r2SCAN gives tetragonal Ni2MgO3 (space group No. 139) a density of 5.78 g/cm³, an energy above competing phases of 7 meV/atom and a cohesive energy of 5.04 eV/atom.